[r2SCAN+U+rVV10 shifted to the HSE06 gap] trigonal Br6 Cs2 Mn1 Pb1 (P-3m1): onset of direct absorption at 1 per μm = 4.63 eV, theoretical onset above band gap = 0.37 eV, onset of direct absorption at 10 per μm = 4.74 eV, direct absorption at 589 nm = 0.00 per μm, efficiency of an ideal solar cell 0.5 μm thick by direct absorption = 0.0 %
[r2SCAN+U+rVV10 shifted to the HSE06 gap] TlMgMnCl5 (C2/c): onset of direct absorption at 1 per μm = 5.39 eV, theoretical onset above band gap = 0.15 eV, onset of direct absorption at 10 per μm = 5.72 eV, direct absorption at 589 nm = 0.00 per μm, efficiency of an ideal solar cell 0.5 μm thick by direct absorption = 0.0 %
[r2SCAN shifted to the HSE06 gap] epsilon-Bi2O3 (Pccn): onset of direct absorption at 1 per μm = 3.55 eV, theoretical onset above band gap = 0.27 eV, onset of direct absorption at 10 per μm = 4.16 eV, direct absorption at 589 nm = 0.00 per μm, efficiency of an ideal solar cell 0.5 μm thick by direct absorption = 1.0 %
[r2SCAN+rVV10 shifted to the HSE06 gap] monoclinic Br4 Cl2 Ga2 Zr1 (C2/m): onset of direct absorption at 1 per μm = 3.44 eV, theoretical onset above band gap = 0.36 eV, onset of direct absorption at 10 per μm = 3.53 eV, direct absorption at 589 nm = 0.00 per μm, efficiency of an ideal solar cell 0.5 μm thick by direct absorption = 1.5 %
[r2SCAN shifted to the HSE06 gap] monoclinic Cm2(CN2)3 (C2/m): onset of direct absorption at 1 per μm = 3.86 eV, theoretical onset above band gap = 0.15 eV, onset of direct absorption at 10 per μm = 4.41 eV, direct absorption at 589 nm = 0.00 per μm, efficiency of an ideal solar cell 0.5 μm thick by direct absorption = 0.1 %
[r2SCAN shifted to the HSE06 gap] orthorhombic Ca2 Ga2 O9 Sn2 (Pbcn): onset of direct absorption at 1 per μm = 4.53 eV, theoretical onset above band gap = 0.29 eV, onset of direct absorption at 10 per μm = 5.23 eV, direct absorption at 589 nm = 0.00 per μm, efficiency of an ideal solar cell 0.5 μm thick by direct absorption = 0.0 %
[r2SCAN shifted to the HSE06 gap] trigonal C1 La2 N2 O2 (P-3m1): onset of direct absorption at 1 per μm = 5.22 eV, theoretical onset above band gap = 0.15 eV, onset of direct absorption at 10 per μm = 5.42 eV, direct absorption at 589 nm = 0.00 per μm, efficiency of an ideal solar cell 0.5 μm thick by direct absorption = 0.0 %
[r2SCAN shifted to the HSE06 gap] hexagonal Ba3 Nb2 O9 Sr1 (P63/m): onset of direct absorption at 1 per μm = 5.26 eV, theoretical onset above band gap = 0.08 eV, onset of direct absorption at 10 per μm = 5.81 eV, direct absorption at 589 nm = 0.00 per μm, efficiency of an ideal solar cell 0.5 μm thick by direct absorption = 0.0 %
[r2SCAN+rVV10 shifted to the HSE06 gap] Cs2MgTiS4 (Fddd): onset of direct absorption at 1 per μm = 3.63 eV, theoretical onset above band gap = 0.34 eV, onset of direct absorption at 10 per μm = 3.78 eV, direct absorption at 589 nm = 0.00 per μm, efficiency of an ideal solar cell 0.5 μm thick by direct absorption = 1.1 %
[r2SCAN shifted to the HSE06 gap] orthorhombic Al1 Ba2 C4 Li1 N8 (P212121): onset of direct absorption at 1 per μm = 5.72 eV, theoretical onset above band gap = 0.28 eV, onset of direct absorption at 10 per μm = 6.18 eV, direct absorption at 589 nm = 0.00 per μm, efficiency of an ideal solar cell 0.5 μm thick by direct absorption = 0.0 %
[r2SCAN+rVV10 shifted to the HSE06 gap] orthorhombic Cs2 Ga1 S4 Sc1 (Fddd): onset of direct absorption at 1 per μm = 4.36 eV, theoretical onset above band gap = 0.48 eV, onset of direct absorption at 10 per μm = 4.64 eV, direct absorption at 589 nm = 0.00 per μm, efficiency of an ideal solar cell 0.5 μm thick by direct absorption = 0.0 %
[r2SCAN+U shifted to the HSE06 gap] triclinic Mn2 O20 Ta6 Zn3 (P1): onset of direct absorption at 1 per μm = 3.71 eV, theoretical onset above band gap = 0.69 eV, onset of direct absorption at 10 per μm = 4.52 eV, direct absorption at 589 nm = 0.00 per μm, efficiency of an ideal solar cell 0.5 μm thick by direct absorption = 1.2 %
[r2SCAN+rVV10 shifted to the HSE06 gap] monoclinic H3 K1 Li2 O3 (P21/m): onset of direct absorption at 1 per μm = 6.68 eV, theoretical onset above band gap = 0.05 eV, onset of direct absorption at 10 per μm = 7.38 eV, direct absorption at 589 nm = 0.00 per μm, efficiency of an ideal solar cell 0.5 μm thick by direct absorption = 0.0 %
[r2SCAN+U shifted to the HSE06 gap] orthorhombic Cs2 K1 O7 U2 (Cmcm): onset of direct absorption at 1 per μm = 4.35 eV, theoretical onset above band gap = 1.51 eV, onset of direct absorption at 10 per μm = 4.61 eV, direct absorption at 589 nm = 0.00 per μm, efficiency of an ideal solar cell 0.5 μm thick by direct absorption = 0.3 %
[r2SCAN shifted to the HSE06 gap] monoclinic Cs3 Cu1 F9 Pb2 (C2/m): onset of direct absorption at 1 per μm = 4.21 eV, theoretical onset above band gap = 0.56 eV, onset of direct absorption at 10 per μm = 4.96 eV, direct absorption at 589 nm = 0.00 per μm, efficiency of an ideal solar cell 0.5 μm thick by direct absorption = 0.2 %
[r2SCAN shifted to the HSE06 gap] poitevinite (CuSO4·H2O): onset of direct absorption at 1 per μm = 4.23 eV, theoretical onset above band gap = 0.03 eV, onset of direct absorption at 10 per μm = 4.55 eV, direct absorption at 589 nm = 0.00 per μm, efficiency of an ideal solar cell 0.5 μm thick by direct absorption = 0.0 %